DFT results

Formula, Symmetry, Case, Method, Remark, Result
the gas-phase ion-pair formation e⁻ + Hf(NMe2)2(OH)2 → Hf(NMe2)2(OH)⁺ + OH⁻ + e⁻, -, -, ωB97M-V//ωB97X-D3(BJ), not checked against measurements, thermochemical threshold energy at 0 K 9.61 eV
"N dangling bond bonded to two Ga and one Al, close to the interface of Si₃N₄ on polar Al₀.₂₅Ga₀.₇₅N faces", -, "1.0 Å into the Al0.25Ga0.75N from interface 2, the N face, (000-1), of Al0.25Ga0.75N against Si3N4, total charge 0, reaction: N-H + H′2 → N-H′ + HH′", DFT (r2SCAN), "one path at one site in one model; an end point may not be fully relaxed; the path dips below its end; more than one step, with one saddle converged; not checked against measurements", reverse barrier 1.57 eV
single Rh atom on suspended single-layer GaS with one V_S in the top face, -, -, r2SCAN+rVV10, not checked against measurements; leaving the opening costs more, barrier to pass through the sheet from its deepest site 4.12 eV
quartz (silica), P3₂21, "C_O defect, q = 0, point group C1", RPBE at r2SCAN's lattice, -, mean distance from C to 2 Si neighbours (for the defect's C) 1.796 Å
the gas-phase dissociative electron attachment e⁻ + BMe2(NHMe) → BMe(NHMe) + CH3⁻, -, -, r2SCAN-D4//ωB97X-D3(BJ), not checked against measurements, thermochemical threshold energy at 0 K 4.15 eV
the gas-phase reaction Ti(NMe2)3(hmds) → Ti(NMe2)3 + hmds, -, hmds: bis(trimethylsilyl)amido, ωB97M-V//PBE0-D3(BJ), not checked against measurements, bond dissociation enthalpy at 298 K 403.3 kJ/mol; Gibbs energy of reaction at 298 K and 1 bar 333 kJ/mol; Gibbs energy of reaction at 500 K and 1 bar 285 kJ/mol; Gibbs energy of reaction at 700 K and 1 bar 239 kJ/mol
rearranged NH₂/NH-terminated amorphous Si₃N₄ after adsorption of 3.4 HF/nm², -, "removal of one surface atom as NH3(g), simulation cell with a 1.16 nm² cross-section parallel to the surface", HSE06//r2SCAN+rVV10, "not checked against measurements; a rebuilt layer, which a real surface needn't reach; an upper bound; one patch of a glass that a learned potential made", "removal energy (at the easiest site found, with any ligands taken from the surface) 1.14 eV"
unimolecular decomposition of Si(O)H₂(g) to SiH₂(g) and O(g), -, -, r2SCAN-D4//ωB97X-D3(BJ), not checked against measurements, bond dissociation energy at 0 K 6.44 eV
isolated neutral Ge–Sr atom pair, -, "lowest state identified, spin-unrestricted SCF", scalar-relativistic r2SCAN, -, net number of unpaired spins (2.2 Å apart) 2
zinc-blende InP, F-43m, "Ta on In's site, charge +2, no free-carrier scattering, 1e20 defects/cm³", PBEsol (partly with r2SCAN force constants) + T-matrix and Boltzmann transport, "the same calculation in r2SCAN missed its lab check on dopants that give free carriers; from a small supercell, whose images affect the defect strongly", lattice thermal conductivity at 300 K (with only the defect's mass change) 29.1 W/(m K)
free-standing (001) slab of polar orthorhombic (Pca21) Hf₀.₅Zr₀.₅O₂ with 3 cation layers, -, "spontaneous polarization along c, Hf/Zr/Hf/Zr plane sequence, 2 H₂O/26 Å² adsorbed on each face, 1 H⁺/26 Å² shifted from the + face to the − face", r2SCAN+rVV10, not checked against measurements, mean bond length in cation layer 1 (counted from the polarization's positive face) 2.138 Å; mean bond length in cation layer 2 (counted from the polarization's positive face) 2.141 Å; mean bond length in cation layer 3 (counted from the polarization's positive face) 2.137 Å
gaseous Ti(C5Me5)(OMe), -, name: methoxo(pentamethylcyclopentadienyl)titanium, binary-encounter-Bethe (BEB) theory on Hartree-Fock orbitals with an ωB97M-V threshold, not checked against measurements; Hartree-Fock's electronic state may differ from DFT's, peak total electron-impact ionization cross section 32.0 Å²; electron energy at the peak of the ionization cross section 76 eV
alpha-Al2O3, R-3c, "interstitial Cr, with the pure elements as reservoirs", hybrid DFT (HSE06), a lower state may be missing; a hybrid suits this metal reservoir poorly; not checked against measurements, formation energy with Fermi level in mid gap 4.77 eV; most stable charge with Fermi level in mid gap 2 e; formation energy with Fermi level at valence band top (charge +2) -3.34 eV; formation energy with Fermi level at valence band top (charge +1) 2.37 eV; formation energy with Fermi level at valence band top (charge 0) 9.42 eV
Mo₂C (dimolybdenum carbide), Pbcn, Ru_C defect, RPBE on r2SCAN geometries, not checked against measurements, solution energy (against bulk Ru and diamond) 5.01 eV
nitrogen adatom on platinum (111), -, -, transition-state theory on r2SCAN+rVV10, this method missed its lab check on barriers; the program warned about an electronic state, rate per path of hopping in the easiest direction (25 °C) 0.019 s⁻¹; rate per path of hopping in the easiest direction (100 °C) 17 s⁻¹; rate per path of hopping in the easiest direction (250 °C) 41000 s⁻¹; rate per path of hopping in the easiest direction (400 °C) 3.1e+06 s⁻¹
C₂H₄* + O* → CH₂CH* + OH* on Ru(10-11), -, -, RPBE//rev-vdW-DF2, -, activation barrier from the separately adsorbed reactants 1.21 eV
H-passivated Si(111) surface with one H bonded to each top-layer Si, -, "band of the rock of CH3 bonded to Si (mixed with the antisymmetric Si-C stretch of CH3 bonded to Si; the 2nd highest in wavenumber of 3 such; 2 modes per cell) at the reacting site after the step Si-H* + SiMe3(NMe2) → Si-SiMe3* + HNMe2, cell covering 1.2 square nanometres", rev-vdW-DF2, the product may have lower forms, harmonic wavenumber (intensity-weighted mean) 732 cm-1
wurtzite Ga₀.₇₅Sc₀.₂₅N with charge-compensating vacancies on 2.08% of cation sites and 2.08% of N sites, -, "0 GPa, Ga₃₅Sc₁₂N₄₇ quasirandom supercell, single configuration", HSE06 on r2SCAN+rVV10 geometries, this method missed its lab check, theoretical band gap (counting any defect levels) 2.11 eV
In-Zn-O in the amorphous phase (In:Zn at. ratio 1:1), -, "In atom (bonded to 5 O; 3.47 Å from the defect) at an O vacancy (charge +2; the missing O was bonded to 2 In and 2 Zn; nearest metals Zn at 2.3 Å, In at 2.5 Å, In at 2.7 Å, Zn at 3.1 Å and Zn at 3.2 Å)", DFT (r2SCAN), "not checked against measurements; a learned potential made the glass; without the cell's charged background, about 0.2 eV higher per unit of positive charge; with the core hole its sign may differ", initial-state In 1s binding-energy shift (relative to its element's mean in the defect-free film) -0.03 eV; initial-state In 1s binding-energy shift (relative to the same atom without the defect) 0.14 eV
ZrSi₂ (zirconium disilicide), Cmcm, "off-center O on the Si site, 4c Si position, closest atom Si at 2.39 Å", r2SCAN + defect scattering theory, not checked against measurements, residual resistivity in the dilute limit (averaged over directions) 51.5 μΩ cm per at.%; residual resistivity in the dilute limit (along a) 37.5 μΩ cm per at.%; residual resistivity in the dilute limit (along b) 77.5 μΩ cm per at.%; residual resistivity in the dilute limit (along c) 39.4 μΩ cm per at.%
electron-impact ion-pair formation from gas-phase CH₂(SiCl₃)₂ yielding rearranged SiCl₃CH₂⁺ and the SiCl₃⁻ anion, -, parent molecule: bis(trichlorosilyl)methane, ωB97M-V//ωB97X-D3(BJ), not checked against measurements, thermochemical threshold energy at 0 K 9.55 eV
InGaZnO₄ (IGZO), P2/m, "Ir_Ga defect, no cation disorder, net spin moment per supercell 0 μB in charge state +2 and 1 μB in charge state +1", hybrid DFT (HSE06), -, mass-weighted displacement ΔQ between the charge states (+2/+1) 2.90 amu^½ Å; largest displacement of an atom between the charge states (+2/+1) 0.18 Å
the gas-phase dissociation SiH⁺ → Si⁺ + H, -, -, ωB97M-V//ωB97X-D3(BJ), not checked against measurements, dissociation energy at 0 K 3.26 eV
a-In–Ga–Zn–O with cation ratio In:Ga:Zn = 1:1:2, -, "Ga atom (bonded to 5 O; 3.69 Å from the defect) at interstitial H (charge -1; as a hydroxyl; nearest metals Zn at 2.4 Å, Zn at 2.5 Å, Zn at 2.6 Å, In at 2.8 Å and Zn at 3.1 Å)", DFT (r2SCAN), "such values missed their lab check; a learned potential made the glass; it may ionize in a larger cell; metals trap two of the electrons, and in HSE06 such forms are almost never as stable as charge +1", quadrupole coupling C_Q of ⁷¹Ga -11.3 MHz; field-gradient asymmetry η 0.84